[HSE06+BSE] CaIn2TiO6 (space group R3), at 6 GPa: energy of the lowest bright exciton = 4.078 eV, refractive index at 589 nm with excitons = 2.248
[HSE06+BSE] cubic AlNbO4 (space group No. 216), pressurized to 6 GPa: energy of the lowest bright exciton = 4.232 eV, refractive index at 589 nm with excitons = 1.623
[G0W0+BSE] fluorite-type SrCl2 (space group Fm-3m), +2.4% biaxial strain in the (111) plane, other dimensions held: energy of the lowest bright exciton = 7.064 eV, refractive index at 589 nm with excitons = 1.767; vs measured: unstrained SrCl2 (Fm-3m): refractive index 1.65 (at 589 nm)
[HSE06+BSE] hexagonal Mg4Ta2O9 (space group No. 176): energy of the lowest bright exciton = 5.304 eV, refractive index at 589 nm with excitons = 1.989